Simulation summary

formula, space group, functional, remark, ω_max(Γ) [cm-1]
CoNi6, C2/m, PET-OMat-S (machine-learned potential), without LO-TO splitting, 281